Relaxed structures from a DFT study of these cases:
- a regular Si-Si bond with added Cl near the interface of SiO2 on Si0.75Ge0.25(001) strained to Si
- a regular Si-Si bond near the interface of SiO2 on Si0.75Ge0.25(001) strained to Si

They can include metastable forms and reference structures, such as a clean host or a free molecule. Learned potentials proposed many of the starting structures, and made any amorphous part.

A periodic cell (ClGe20H6O69Si113, net moment 1 μB), relaxed in r2SCAN:
209
Lattice="10.8886 0 0 0 10.8886 0 0.5327 0.1803 30.2467" pbc="T T T"
O 8.321 2.702 0.248
O 2.808 8.189 0.154
Si 4.384 4.11 0.637
Si 1.647 7.096 0.595
Si 3.927 9.312 0.63
Si 1.272 1.271 0.707
Si 9.133 9.096 0.747
Si 7.24 1.56 0.759
Si 9.435 3.773 0.834
Si 7.444 7.371 0.76
Si 2.8 5.41 1.849
Si 5.573 8.197 1.941
Si 2.818 0.032 1.969
Si 5.673 2.765 2.048
Si 8.314 5.517 1.966
Si 0.088 8.198 1.966
Si 8.283 10.845 2.091
Si 0.042 2.603 2.174
Si 4.21 1.395 3.321
Si 1.495 4.063 3.319
Si 4.198 6.768 3.258
Si 1.465 9.546 3.343
Si 6.993 4.142 3.394
Si 9.696 6.797 3.373
Si 6.848 9.543 3.404
Si 9.609 1.27 3.514
Si 2.874 2.752 4.707
Ge 5.53 5.439 4.741
Si 2.868 8.165 4.653
Si 8.295 8.179 4.706
Si 8.308 2.748 4.776
Ge 0.137 5.403 4.758
Ge 0.121 10.814 4.839
Ge 5.507 10.903 4.783
Ge 1.52 1.386 6.148
Ge 1.536 6.823 6.127
Ge 6.945 6.83 6.142
Si 4.157 9.492 6.137
Ge 6.931 1.399 6.172
Si 9.662 4.05 6.176
Si 4.19 4.068 6.153
Si 9.609 9.466 6.187
Si 5.549 2.747 7.545
Si 2.869 5.435 7.539
Si 8.306 5.421 7.517
Si 11.005 8.143 7.528
Si 5.546 8.184 7.525
Si 2.852 10.868 7.527
Si 8.294 10.875 7.542
Si 11.018 2.718 7.554
Si 4.188 1.376 8.875
Si 9.644 1.357 8.91
Si 1.516 4.059 8.896
Si 6.954 4.07 8.893
Si 4.21 6.816 8.905
Si 9.653 6.78 8.88
Si 1.491 9.499 8.875
Si 6.918 9.524 8.893
Si 8.297 8.151 10.22
Si 2.887 2.736 10.28
Si 8.305 2.733 10.286
Ge 5.579 5.421 10.284
Ge 11.007 5.395 10.273
Si 2.857 8.185 10.271
Ge 11.016 10.849 10.276
Ge 5.528 10.901 10.269
Si 9.625 9.461 11.621
Ge 1.543 1.352 11.681
Ge 6.897 1.407 11.701
Si 9.66 4.048 11.7
Si 4.226 4.068 11.706
Ge 1.524 6.78 11.676
Ge 6.976 6.811 11.693
Si 4.17 9.553 11.679
Si 11.049 2.705 13.041
Si 10.948 8.094 13.005
Si 5.558 8.219 12.993
Si 8.269 10.823 12.952
Si 2.926 5.442 13.09
Si 8.336 5.412 13.093
Si 2.864 10.88 13.14
Si 5.54 2.766 13.168
Si 9.618 1.285 14.256
Si 1.415 9.422 14.33
Si 1.577 4.027 14.399
Si 4.262 6.92 14.417
Si 6.955 9.481 14.368
Si 6.971 4.129 14.509
Si 9.665 6.774 14.485
Si 4.198 1.382 14.569
Si 10.895 10.744 15.598
Si 8.378 2.648 15.699
Ge 11.106 5.382 15.788
Si 2.776 8.181 15.767
Si 8.296 8.184 15.792
Ge 5.72 10.913 15.805
Ge 5.759 5.739 15.851
Si 3.024 2.936 15.957
O 1.062 0.854 16.357
Si 10.077 3.62 16.971
H 3.626 0.171 17.077
Si 4.201 4.578 17.076
Si 1.788 6.531 17.138
Si 9.426 9.728 17.089
Si 7.335 1.149 17.168
Si 3.663 9.607 17.391
Si 0.788 2.001 17.471
O 2.3 2.617 17.457
Ge 6.934 7.187 17.488
O 3.023 5.579 17.643
O 8.394 10.885 17.665
O 5.004 3.944 18.338
H 9.635 4.015 18.32
O 9.999 8.919 18.391
O 6.803 1.993 18.457
O 1.038 7.061 18.475
Si 5.392 8.632 18.603
O 11.119 1.266 18.798
Si 6.304 3.391 19.111
O 7.521 4.469 19.141
Cl 2.384 9.752 19.056
O 9.54 6.405 19.222
Si 10.605 7.637 19.187
Si 7.963 6.024 19.389
O 5.968 9.92 19.465
O 4.839 7.565 19.743
Si 10.83 1.294 20.384
O 5.815 3.12 20.61
O 9.235 1.241 20.732
O 10.982 8.155 20.674
O 0.597 2.658 20.917
O 4.575 0.828 20.992
O 7.688 6.326 20.971
Si 5.588 10.464 20.955
O 0.575 10.839 21.038
O 3.206 3.02 21.215
Si 4.556 7.706 21.341
Si 4.656 2.377 21.454
O 1.546 5.009 21.635
Si 10.827 9.463 21.616
O 6.949 10.986 21.631
O 3.03 7.276 21.66
Si 8.521 0.291 21.85
Si 1.734 3.39 21.792
O 4.89 9.24 21.76
O 9.234 9.724 21.814
O 5.495 6.731 22.22
Si 6.977 6.13 22.418
Si 2.319 6.113 22.529
O 6.932 4.57 22.872
O 5.141 2.555 22.992
O 0.661 9.2 23.026
O 8.737 0.959 23.299
O 1.498 2.857 23.295
O 3.454 5.279 23.333
O 1.353 6.756 23.645
O 7.703 6.969 23.601
Si 6.153 3.509 23.828
H 1.956 3.267 24.037
Si 0.633 8.09 24.192
O 10.015 7.705 24.549
Si 8.058 1.214 24.734
O 7.162 2.561 24.659
O 5.297 4.366 24.904
Si 3.883 5.136 24.875
Si 8.556 7.21 24.954
O 7.154 10.806 25.147
O 2.704 4.222 25.527
O 1.354 8.668 25.499
O 4.009 6.583 25.567
O 9.273 1.452 25.775
O 8.666 5.804 25.767
O 7.927 8.369 25.906
O 5.408 8.836 25.95
Si 6.854 9.561 26.15
H 2.829 10.629 26.117
O 0.725 2.699 26.395
Si 4.513 7.671 26.656
Si 2.131 9.464 26.669
Si 2.004 3.581 26.836
Si 10.124 2.245 26.887
O 9.329 3.618 27.244
Si 8.938 5.195 27.243
O 3.221 8.413 27.294
O 3.096 2.638 27.562
O 6.902 10.191 27.649
O 5.27 4.166 27.657
O 1.606 4.801 27.809
O 5.378 6.847 27.764
O 1.07 9.973 27.783
O 10.156 6.043 27.929
O 5.346 1.458 27.972
O 10.326 1.2 28.117
O 7.58 5.371 28.094
Si 4.544 2.834 28.247
Si 5.994 5.461 28.34
Si 6.134 0.244 28.718
Si 0.559 5.546 28.783
Si 10.999 10.775 28.806
O 9.894 9.748 29.413
O 1.362 6.747 29.509
O 5.086 10.205 29.538
H 7.693 7.324 29.571
O 7.206 0.945 29.696
O 4.392 3.127 29.837
O 10.904 4.466 29.848
O 5.728 5.382 29.945
H 2.326 2.39 29.958
O 0.936 0.339 30.118

A periodic cell (ClGe20H6O69Si113, net moment 1 μB), relaxed in r2SCAN:
209
Lattice="10.8886 0 0 0 10.8886 0 0.5327 0.1803 30.2467" pbc="T T T"
O 8.328 2.715 0.25
O 2.819 8.199 0.151
Si 4.41 4.115 0.634
Si 1.662 7.106 0.597
Si 3.936 9.323 0.633
Si 1.287 1.275 0.704
Si 9.15 9.102 0.75
Si 7.253 1.568 0.76
Si 9.444 3.782 0.841
Si 7.463 7.378 0.759
Si 2.823 5.418 1.841
Si 5.59 8.206 1.934
Si 2.831 0.042 1.973
Si 8.329 5.527 1.971
Si 0.107 8.209 1.969
Si 5.69 2.773 2.053
Si 8.302 10.854 2.089
Si 0.057 2.609 2.17
Si 4.226 1.405 3.321
Si 1.515 4.071 3.308
Si 4.217 6.777 3.252
Si 1.482 9.557 3.349
Si 7.01 4.152 3.398
Si 9.714 6.808 3.373
Si 6.867 9.551 3.398
Si 9.626 1.281 3.512
Si 2.891 8.175 4.65
Si 2.891 2.765 4.703
Ge 0.16 5.414 4.749
Ge 5.548 5.453 4.741
Si 8.313 8.191 4.704
Si 8.329 2.76 4.775
Ge 0.138 10.832 4.839
Ge 5.529 10.914 4.777
Ge 1.539 1.405 6.148
Ge 1.558 6.832 6.12
Ge 6.965 6.843 6.14
Si 4.185 9.503 6.129
Ge 6.952 1.408 6.166
Si 4.208 4.08 6.15
Si 9.686 4.066 6.168
Si 9.627 9.482 6.182
Si 5.571 2.755 7.536
Si 2.89 5.448 7.536
Si 8.333 5.436 7.511
Si 0.14 8.159 7.513
Si 5.572 8.201 7.525
Si 2.877 10.878 7.512
Si 8.315 10.889 7.542
Si 0.152 2.744 7.554
Si 4.211 1.381 8.861
Si 9.668 1.377 8.9
Si 1.536 4.086 8.905
Si 6.981 4.077 8.877
Si 4.23 6.833 8.898
Si 9.681 6.804 8.869
Si 1.518 9.513 8.859
Si 6.946 9.538 8.9
Si 8.344 8.173 10.222
Si 2.912 2.739 10.262
Si 8.327 2.744 10.278
Ge 5.61 5.438 10.257
Ge 11.033 5.442 10.282
Si 2.872 8.2 10.265
Ge 5.542 10.907 10.27
Ge 11.054 10.875 10.253
Si 9.686 9.498 11.612
Ge 1.575 1.36 11.676
Ge 6.925 1.41 11.696
Si 4.255 4.078 11.662
Si 9.68 4.072 11.678
Ge 1.54 6.832 11.708
Ge 7.009 6.821 11.667
Si 4.177 9.556 11.681
Si 8.325 10.828 12.944
Si 11.078 2.731 13.006
Si 5.582 8.212 12.964
Si 5.56 2.789 13.134
Si 2.96 5.437 13.051
Si 8.356 5.424 13.08
Si 10.996 8.192 13.063
Si 2.892 10.899 13.159
Si 9.615 1.377 14.188
Si 6.984 9.488 14.312
Si 1.605 4.04 14.362
Si 9.673 6.827 14.442
Si 4.325 6.86 14.379
Si 4.244 1.402 14.541
Si 6.987 4.122 14.488
Si 1.529 9.438 14.455
Si 8.415 2.684 15.685
Ge 0.285 5.488 15.692
Ge 5.776 10.912 15.743
Si 2.956 8.144 15.781
Si 8.222 8.13 15.767
Si 2.989 2.885 15.935
Ge 5.748 5.66 15.866
O 0.421 1.061 16.217
Si 0.429 10.321 16.324
Si 10.019 3.851 16.897
Si 4.246 9.672 17.017
Si 7.37 1.152 17.115
Si 4.164 4.514 17.091
Si 1.829 6.552 17.146
Si 9.302 9.572 17.167
O 2.181 2.423 17.34
Si 0.574 2.157 17.426
Ge 6.951 7.069 17.526
H 3.643 10.894 17.591
O 8.395 10.863 17.636
O 2.981 5.507 17.672
Cl 1.469 9.898 18.111
H 9.504 4.284 18.192
O 6.778 1.943 18.415
O 4.981 3.899 18.356
O 0.964 7.024 18.44
O 9.646 8.668 18.495
Si 5.43 8.557 18.649
O 10.924 1.476 18.788
Si 6.27 3.308 19.124
O 7.492 4.37 19.238
Si 10.534 7.519 19.231
Si 7.972 5.916 19.446
O 9.574 6.218 19.397
O 6.015 9.81 19.559
O 4.716 7.546 19.745
Si 10.743 1.317 20.379
O 5.761 2.993 20.606
O 11.013 8.128 20.652
O 9.165 1.222 20.778
O 0.539 10.817 20.892
O 4.54 0.721 21.03
O 0.532 2.62 21.012
O 7.622 6.312 20.99
Si 5.585 10.377 21.024
O 3.154 2.925 21.237
Si 4.492 7.645 21.357
Si 4.606 2.28 21.472
Si 10.836 9.457 21.557
O 1.514 4.955 21.657
O 2.96 7.244 21.672
O 6.922 10.919 21.735
Si 1.702 3.338 21.844
O 4.859 9.159 21.813
O 9.245 9.692 21.8
Si 8.501 0.24 21.896
O 5.416 6.637 22.208
Si 6.912 6.079 22.427
Si 2.253 6.082 22.547
O 6.894 4.511 22.849
O 5.099 2.494 23.004
O 0.697 9.225 22.965
O 8.758 0.892 23.346
O 1.498 2.831 23.36
O 3.393 5.263 23.356
O 1.27 6.746 23.635
O 7.6 6.924 23.628
Si 6.119 3.458 23.818
H 1.964 3.256 24.088
Si 0.579 8.117 24.136
O 9.925 7.793 24.414
O 7.145 2.525 24.644
Si 8.052 1.189 24.759
O 5.273 4.336 24.887
Si 3.867 5.12 24.883
Si 8.526 7.217 24.924
O 7.141 10.789 25.175
O 1.264 8.665 25.477
O 2.696 4.213 25.552
O 4.017 6.572 25.559
O 8.747 5.822 25.736
O 9.25 1.459 25.81
O 7.897 8.341 25.917
O 5.383 8.841 25.977
H 2.792 10.602 26.045
Si 6.839 9.544 26.173
O 0.718 2.697 26.423
Si 2.081 9.458 26.624
Si 4.48 7.668 26.658
Si 10.111 2.258 26.911
Si 2 3.575 26.863
Si 8.952 5.223 27.226
O 9.324 3.641 27.251
O 3.161 8.399 27.253
O 3.098 2.634 27.582
O 5.272 4.17 27.65
O 1.048 10.003 27.748
O 6.907 10.176 27.671
O 1.609 4.805 27.824
O 5.326 6.852 27.786
O 10.161 6.06 27.941
O 5.362 1.462 27.963
O 7.568 5.425 28.027
O 10.31 1.221 28.148
Si 4.556 2.835 28.247
Si 5.989 5.473 28.327
Si 6.141 0.25 28.723
Si 0.563 5.559 28.793
Si 11.001 10.789 28.804
O 9.909 9.753 29.416
O 1.369 6.76 29.514
O 5.082 10.225 29.541
H 7.721 7.322 29.57
O 7.212 0.956 29.699
O 4.419 3.126 29.838
O 10.91 4.479 29.856
O 5.766 5.374 29.936
H 2.347 2.402 29.965
O 0.966 0.34 30.102

A periodic cell (ClGe20H6O69Si113, charge +1), relaxed in r2SCAN:
209
Lattice="10.8886 0 0 0 10.8886 0 0.5327 0.1803 30.2467" pbc="T T T"
O 2.801 8.188 0.165
O 8.314 2.701 0.252
Si 4.388 4.101 0.638
Si 1.646 7.09 0.601
Si 3.919 9.312 0.636
Si 1.262 1.269 0.709
Si 9.125 9.09 0.747
Si 7.236 1.557 0.762
Si 9.431 3.766 0.842
Si 7.434 7.366 0.757
Si 2.8 5.404 1.848
Si 5.566 8.194 1.941
Si 2.807 0.033 1.971
Si 8.305 5.515 1.964
Si 0.08 8.193 1.964
Si 5.668 2.759 2.053
Si 8.277 10.84 2.092
Si 10.921 2.596 2.183
Si 4.197 1.397 3.322
Si 1.485 4.064 3.316
Si 4.188 6.768 3.256
Si 1.451 9.547 3.34
Si 6.983 4.144 3.393
Si 9.682 6.799 3.371
Si 6.835 9.544 3.404
Si 9.595 1.267 3.519
Si 2.853 8.165 4.646
Si 2.86 2.755 4.706
Ge 5.518 5.44 4.738
Si 8.28 8.182 4.704
Si 8.294 2.75 4.773
Ge 0.122 5.405 4.753
Ge 0.107 10.812 4.838
Ge 5.491 10.905 4.781
Ge 1.501 1.392 6.142
Si 4.173 4.075 6.15
Ge 1.516 6.829 6.121
Ge 6.927 6.836 6.137
Si 4.136 9.496 6.129
Ge 6.911 1.406 6.167
Si 9.644 4.056 6.17
Si 9.591 9.471 6.185
Si 10.997 2.724 7.547
Si 5.53 2.754 7.54
Si 2.849 5.443 7.531
Si 8.286 5.427 7.511
Si 10.985 8.147 7.523
Si 5.525 8.192 7.515
Si 2.826 10.869 7.519
Si 8.273 10.884 7.536
Si 4.163 1.379 8.857
Si 9.617 1.372 8.903
Si 1.492 4.069 8.885
Si 6.931 4.082 8.888
Si 4.185 6.831 8.895
Si 9.632 6.787 8.874
Si 1.459 9.511 8.873
Si 6.896 9.533 8.881
Si 8.273 8.161 10.207
Si 2.86 2.735 10.256
Si 8.281 2.749 10.281
Ge 5.554 5.441 10.272
Ge 10.984 5.403 10.266
Si 2.828 8.197 10.261
Ge 5.503 10.909 10.254
Ge 10.977 10.861 10.275
Si 9.578 9.477 11.621
Ge 1.508 1.371 11.666
Ge 6.864 1.419 11.685
Si 4.194 4.075 11.669
Si 9.635 4.064 11.698
Ge 1.494 6.795 11.666
Ge 6.954 6.83 11.684
Si 4.142 9.568 11.664
Si 11.017 2.716 13.038
Si 10.914 8.115 12.991
Si 5.521 8.232 12.98
Si 8.213 10.836 12.959
Si 5.517 2.801 13.137
Si 2.889 5.427 13.057
Si 8.312 5.435 13.087
Si 2.833 10.896 13.116
Si 9.587 1.287 14.245
Si 1.373 9.46 14.309
Si 1.533 4.052 14.398
Si 4.262 6.866 14.365
Si 6.887 9.497 14.392
Si 4.115 1.465 14.523
Si 6.947 4.145 14.496
Si 9.623 6.817 14.479
Si 2.706 8.085 15.64
Si 10.872 10.774 15.605
Ge 5.752 0.243 15.731
Si 8.379 2.686 15.68
Ge 11.054 5.413 15.78
Si 8.27 8.231 15.811
Ge 5.753 5.735 15.857
Si 2.984 2.988 15.965
O 1.025 0.942 16.3
H 4.695 10.356 16.799
Si 10.049 3.661 16.981
Si 4.192 4.599 17.098
Si 1.755 6.521 17.132
Si 9.414 9.762 17.115
Si 7.371 1.228 17.197
Si 3.714 9.21 17.348
Si 0.761 2.046 17.461
O 2.276 2.65 17.465
Ge 6.987 7.137 17.501
O 3.007 5.605 17.657
O 8.366 10.914 17.679
H 9.588 4.049 18.322
O 5.009 3.98 18.358
O 1.063 7.176 18.443
O 9.967 8.947 18.422
O 6.796 2.024 18.483
Cl 2.493 10.23 18.625
Si 5.408 8.436 18.702
O 11.083 1.282 18.767
Si 6.297 3.42 19.15
O 7.534 4.472 19.191
Si 10.618 7.676 19.204
O 9.579 6.421 19.269
Si 8.003 6.018 19.439
O 5.849 9.847 19.427
O 4.91 7.411 19.874
Si 10.847 1.307 20.37
O 5.801 3.128 20.635
O 9.262 1.242 20.738
O 11.057 8.19 20.666
O 0.622 2.673 20.877
Si 5.583 10.428 20.939
O 4.599 0.813 21.006
O 7.682 6.339 21.002
O 0.638 10.849 20.979
O 3.211 2.994 21.258
Si 4.665 2.361 21.491
Si 4.592 7.657 21.459
O 6.994 10.911 21.522
O 1.557 5.013 21.631
Si 10.898 9.493 21.618
O 3.052 7.272 21.726
Si 8.539 0.278 21.84
Si 1.733 3.393 21.8
O 4.904 9.217 21.777
O 9.306 9.739 21.825
O 5.532 6.723 22.368
Si 7.025 6.117 22.48
Si 2.305 6.103 22.565
O 6.978 4.55 22.902
O 5.173 2.535 23.017
O 0.735 9.226 23.021
O 8.673 0.962 23.284
O 1.445 2.862 23.292
O 3.43 5.257 23.361
O 7.8 6.962 23.613
O 1.317 6.755 23.651
Si 6.174 3.501 23.86
H 1.9 3.246 24.05
Si 0.672 8.129 24.205
O 10.048 7.811 24.6
O 7.162 2.552 24.71
Si 8.049 1.198 24.751
O 5.308 4.378 24.907
Si 3.88 5.121 24.901
Si 8.613 7.23 24.988
O 7.156 10.784 25.158
O 2.714 4.188 25.542
O 1.445 8.7 25.48
O 3.99 6.571 25.588
O 9.29 1.43 25.758
O 8.744 5.812 25.77
O 7.925 8.351 25.938
O 5.408 8.816 25.952
Si 6.851 9.543 26.167
H 2.876 10.657 26.197
O 0.732 2.674 26.392
Si 4.513 7.658 26.673
Si 2.167 9.477 26.699
Si 10.129 2.226 26.881
Si 2.004 3.556 26.851
O 9.339 3.602 27.236
Si 8.956 5.181 27.247
O 3.237 8.41 27.329
O 3.089 2.613 27.584
O 5.257 4.155 27.659
O 6.895 10.177 27.663
O 1.6 4.781 27.813
O 5.383 6.833 27.772
O 1.064 9.955 27.786
O 5.35 1.45 27.973
O 10.155 6.027 27.964
O 10.32 1.185 28.114
O 7.578 5.353 28.065
Si 4.541 2.82 28.256
Si 5.997 5.443 28.337
Si 6.129 0.238 28.726
Si 0.566 5.528 28.8
Si 10.996 10.764 28.807
O 9.889 9.741 29.416
O 1.372 6.733 29.514
O 5.076 10.207 29.547
H 7.683 7.316 29.569
O 7.202 0.938 29.704
O 4.395 3.112 29.846
O 10.921 4.449 29.87
O 5.745 5.361 29.945
H 2.316 2.399 29.97
O 0.933 0.335 30.116

A periodic cell (ClGe20H6O69Si113, charge -1), relaxed in r2SCAN:
209
Lattice="10.8886 0 0 0 10.8886 0 0.5327 0.1803 30.2467" pbc="T T T"
O 8.326 2.701 0.244
O 2.814 8.188 0.151
Si 4.393 4.109 0.638
Si 1.654 7.094 0.596
Si 3.934 9.311 0.63
Si 1.278 1.269 0.706
Si 9.142 9.096 0.746
Si 7.245 1.559 0.757
Si 9.44 3.771 0.836
Si 7.453 7.37 0.759
Si 2.808 5.409 1.849
Si 5.581 8.196 1.94
Si 2.825 0.032 1.969
Si 5.681 2.764 2.049
Si 8.321 5.516 1.967
Si 0.096 8.197 1.966
Si 8.29 10.844 2.089
Si 0.047 2.599 2.174
Si 4.217 1.396 3.322
Si 1.501 4.061 3.318
Si 4.205 6.768 3.259
Si 1.472 9.546 3.345
Si 7 4.142 3.396
Si 9.703 6.797 3.374
Si 6.855 9.543 3.404
Si 9.614 1.269 3.516
Si 2.88 2.753 4.709
Ge 5.537 5.441 4.744
Si 2.875 8.166 4.655
Si 8.301 8.18 4.708
Si 8.315 2.749 4.778
Ge 0.144 5.403 4.758
Ge 0.127 10.816 4.84
Ge 5.515 10.904 4.784
Ge 1.542 6.824 6.129
Ge 6.951 6.833 6.144
Si 4.166 9.495 6.138
Ge 1.526 1.389 6.151
Ge 6.936 1.401 6.175
Si 4.196 4.07 6.156
Si 9.668 4.052 6.177
Si 9.616 9.468 6.19
Si 5.555 2.749 7.549
Si 2.877 5.438 7.542
Si 8.312 5.423 7.52
Si 11.013 8.146 7.53
Si 5.553 8.188 7.529
Si 2.86 10.871 7.528
Si 8.3 10.878 7.546
Si 0.135 2.722 7.559
Si 4.193 1.379 8.879
Si 9.65 1.361 8.915
Si 1.522 4.064 8.901
Si 6.96 4.074 8.896
Si 4.216 6.82 8.91
Si 9.659 6.784 8.883
Si 1.501 9.503 8.876
Si 6.924 9.53 8.899
Si 8.306 8.156 10.225
Si 2.893 2.741 10.285
Si 8.307 2.736 10.29
Ge 5.584 5.424 10.29
Ge 11.014 5.403 10.278
Si 2.866 8.193 10.276
Ge 5.531 10.904 10.276
Ge 11.027 10.853 10.277
Si 9.635 9.472 11.622
Ge 1.552 1.355 11.686
Ge 6.897 1.413 11.708
Si 4.233 4.07 11.715
Si 9.664 4.054 11.701
Ge 1.529 6.791 11.681
Ge 6.978 6.821 11.697
Si 4.177 9.557 11.694
Si 8.265 10.818 12.947
Si 11.052 2.708 13.04
Si 10.961 8.113 13.012
Si 5.575 8.232 13.008
Si 8.339 5.42 13.091
Si 2.933 5.453 13.091
Si 5.531 2.76 13.186
Si 2.879 10.897 13.156
Si 9.607 1.292 14.24
Si 1.437 9.432 14.347
Si 1.584 4.031 14.393
Si 4.258 6.937 14.423
Si 6.95 9.524 14.385
Si 6.975 4.131 14.502
Si 9.669 6.785 14.478
Si 4.235 1.356 14.609
Si 10.885 10.756 15.584
Si 8.364 2.643 15.698
Ge 11.117 5.397 15.774
Ge 5.758 5.738 15.842
Si 2.82 8.226 15.8
Si 8.291 8.193 15.777
Ge 5.604 10.76 15.904
Si 3.024 2.927 15.952
O 1.013 0.919 16.317
Si 10.053 3.651 16.955
Si 7.274 1.119 17.108
Si 4.191 4.583 17.066
Si 1.796 6.563 17.126
Si 9.413 9.738 17.078
H 3.316 0.249 17.218
Si 3.777 9.729 17.324
O 2.273 2.651 17.45
Si 0.761 2.037 17.461
Ge 6.907 7.208 17.472
O 3.019 5.593 17.63
O 8.378 10.895 17.637
O 4.982 3.957 18.343
H 9.605 4.066 18.294
O 6.773 1.99 18.411
O 9.991 8.933 18.385
O 1.005 7.034 18.462
Si 5.338 8.627 18.618
O 11.115 1.27 18.784
Si 6.29 3.378 19.084
O 7.499 4.467 19.138
Cl 2.461 9.618 19.149
O 9.509 6.419 19.216
Si 10.587 7.641 19.17
Si 7.933 6.03 19.364
O 5.978 9.882 19.502
O 4.869 7.531 19.779
Si 10.821 1.289 20.366
O 5.811 3.092 20.591
O 9.224 1.237 20.721
O 10.956 8.142 20.668
O 0.584 2.653 20.914
O 4.569 0.805 21.018
O 7.66 6.327 20.956
Si 5.585 10.441 20.973
O 0.56 10.845 21.041
O 3.203 3.006 21.216
Si 4.656 2.361 21.443
Si 4.56 7.695 21.362
O 1.541 4.998 21.631
Si 10.825 9.459 21.596
O 3.032 7.268 21.684
O 6.943 10.984 21.655
Si 8.518 0.287 21.841
Si 1.728 3.377 21.781
O 4.901 9.222 21.802
O 9.232 9.72 21.819
O 5.486 6.716 22.263
Si 6.976 6.124 22.407
Si 2.311 6.1 22.527
O 6.948 4.562 22.867
O 5.14 2.56 22.985
O 0.663 9.189 23.009
O 8.746 0.96 23.293
O 1.49 2.853 23.291
O 3.438 5.258 23.337
O 1.339 6.737 23.646
O 7.722 6.956 23.59
Si 6.158 3.506 23.814
H 1.973 3.257 24.019
Si 0.636 8.087 24.176
O 10.02 7.721 24.564
Si 8.062 1.212 24.722
O 7.16 2.554 24.655
O 5.308 4.369 24.897
Si 3.89 5.128 24.869
Si 8.562 7.207 24.944
O 7.163 10.801 25.145
O 2.721 4.212 25.538
O 1.371 8.668 25.478
O 4.013 6.578 25.561
O 9.273 1.454 25.77
O 8.68 5.801 25.763
O 7.918 8.356 25.903
O 5.406 8.838 25.951
Si 6.856 9.556 26.143
H 2.838 10.628 26.119
O 0.73 2.694 26.395
Si 4.513 7.666 26.649
Si 2.135 9.459 26.657
Si 2.01 3.575 26.838
Si 10.127 2.242 26.881
O 9.337 3.617 27.244
Si 8.944 5.194 27.238
O 3.221 8.407 27.289
O 3.095 2.631 27.573
O 6.906 10.187 27.645
O 5.271 4.161 27.655
O 1.606 4.797 27.807
O 5.378 6.843 27.759
O 1.068 9.967 27.768
O 10.158 6.041 27.933
O 5.349 1.453 27.97
O 10.329 1.195 28.111
O 7.581 5.368 28.083
Si 4.547 2.829 28.249
Si 5.996 5.457 28.333
Si 6.14 0.24 28.715
Si 0.562 5.543 28.784
Si 11.007 10.772 28.798
O 9.904 9.747 29.411
O 1.368 6.744 29.508
O 5.093 10.202 29.536
H 7.704 7.322 29.57
O 7.212 0.945 29.691
O 4.403 3.122 29.838
O 10.91 4.463 29.849
O 5.734 5.378 29.938
H 2.334 2.395 29.965
O 0.953 0.339 30.102
